vdW-DF3-opt2 run on In₂Al₄N₅Sb [P3m1] finished: formation energy = -0.69 eV per atom